{"compound": "reconstructed, initially unterminated m-HfO₂(001) with 2 F substituting for each O (5.7 per nm²)", "system": "recoil ejection of HfF4 from the surface, kick along the outward normal to the group HfF4 as a whole with ligands that it shared with its neighbours, which has 3 Hf-O and 3 F-Hf bonds to the surface and whose Hf lies 1.69 Å below the highest atom, 1.06 nm² cell at 0 K, one trajectory after a recoil of 11.91 eV", "method": "r2SCAN molecular dynamics", "remark": "may be off, as the trajectory didn't conserve energy well", "HfF₄ kinetic energy perpendicular to the surface at 209.25 fs [eV]": 1.36}